{"formula": "bare 4H-SiC(11-20)", "case": "recoil ejection of C from the surface, one trajectory with 10.97 eV imparted along the outward normal to the topmost atom, C, held to the surface by 3 C-Si bonds, 1.07 nm² surface cell at 0 K", "xc": "r²SCAN molecular dynamics", "magnetization integrated over the atomic spheres of the C at 55.41 fs [Bohr magnetons]": 1.00}
{"formula": "bare TiC(100)", "case": "recoil ejection of C from the surface, kick along the outward normal to the C atom, which has 5 C-Ti bonds to the surface and is outermost, 0.75 nm² cell at 0 K, one trajectory after a recoil of 9.722 eV", "xc": "r²SCAN molecular dynamics", "magnetization integrated over the atomic spheres of the C at 4.38 fs [Bohr magnetons]": 0.00, "magnetization integrated over the atomic spheres of the C at 9.17 fs [Bohr magnetons]": 0.00, "magnetization integrated over the atomic spheres of the C at 13.88 fs [Bohr magnetons]": 0.77, "magnetization integrated over the atomic spheres of the C at 20.71 fs [Bohr magnetons]": 1.00, "magnetization integrated over the atomic spheres of the C at 28.97 fs [Bohr magnetons]": 1.05, "magnetization integrated over the atomic spheres of the C at 37.34 fs [Bohr magnetons]": 1.06}
{"formula": "bare WC(0001), ending in W", "case": "recoil ejection of C from the surface, one trajectory with 12.58 eV imparted along the outward normal to C lying 1.35 Å below the uppermost atom and held to the surface by 6 C-W bonds, 0.88 nm² surface cell at 0 K", "xc": "r²SCAN molecular dynamics", "magnetization integrated over the atomic spheres of the C at 3.9 fs [Bohr magnetons]": 0.00, "magnetization integrated over the atomic spheres of the C at 8.64 fs [Bohr magnetons]": 0.00, "magnetization integrated over the atomic spheres of the C at 13.6 fs [Bohr magnetons]": 0.00, "magnetization integrated over the atomic spheres of the C at 18.96 fs [Bohr magnetons]": 0.00, "magnetization integrated over the atomic spheres of the C at 22.82 fs [Bohr magnetons]": 0.00, "magnetization integrated over the atomic spheres of the C at 27.75 fs [Bohr magnetons]": 0.00}